| crystal | space group | case | functional | remark | result |
|---|---|---|---|---|---|
| PdAl | P2$_{1}$3 | germanium-on-aluminum substitution (Ge$_\text{Al}$), site fraction 1/16 | HSEsol | - | density of states N(E) averaged over approximately E$_{F}$ ± 0.4 eV 0.176 states/eV per atom |
| Nb$_{3}$Se$_{4}$ | P6$_{3}$/m | - | SOGGA11 | - | density of states N(E) averaged over approximately E$_{F}$ ± 0.4 eV 0.452 states/eV per atom |
| LaTiNbO$_{6}$ | C2 | sulfur-on-oxygen substitution (S$_\text{O}$) (site 2 of 6), site fraction 1/24 | HSEsol | doubtful: the cells may differ in a second way, such as a distortion that only some of them made, so their differences needn't come from the stated change | calculated widest gap in the density of states around E$_{F}$ 3.612 eV; calculated ε(lowest unoccupied) − ε(highest occupied) 3.612 eV |
| MgV2O4 | Imma | Se substituting for O (next to 2 Mg and 2 V), 1 in 16 | hybrid DFT (HSE06) | - | density of states N(E) averaged over approximately E$_{F}$ ± 0.4 eV 0.000 states/eV per atom; total spin magnetic moment of the cell 16 Bohr magnetons; largest single-site spin moment (m$_{max}$) 1.718 Bohr magnetons |
| Mg2TiAu3 | P4/mmm | (101) surface, 6.0 Å film | DFT (LDA) | doubtful: it includes the strain energy of another functional's geometry | surface energy 1.79 J m⁻² |
| Ru$_{3}$CuAl$_{6}$ | Amm2 | (010) face, d$_{slab}$ = 4.3 Å | DFT (r2SCAN) | - | electron work function 4.66 eV |
| CaZnPb | P6$_{3}$mc | (10$\bar{1}$0) face, d$_{slab}$ = 12.2 Å | PET-OMAD-S (machine-learned potential) | - | surface energy 0.98 J m⁻² |
| AgCu$_{8}$ | R$\bar{3}$ | (10$\bar{1}$1) face, d$_{slab}$ = 15.1 Å | hybrid DFT (HSE06) | - | density of states N(E) averaged over approximately E$_{F}$ ± 0.2 eV 0.224 states/eV per atom |